DFT results

zincblende SiGe, Pd incorporated on the Si sublattice (PdSi), an ordered alloy, charge +1, spin 1/2, about C3v symmetry, nucleus: Pd with 4 Ge at 2.43 to 2.45 Å, part of the defect, 2.43 Å from the atom with the most spin; HSE06 (remark: transition-metal guests' couplings missed their lab check; sensitive to the k-mesh; rough, as it's sensitive to the k-mesh; the orbital term is left out, and may be large); Fermi contact hyperfine coupling of ¹⁰⁵Pd: 3.11 MHz; dipolar ¹⁰⁵Pd hyperfine coupling constant T (A∥ = A_iso + 2T): -22.1 MHz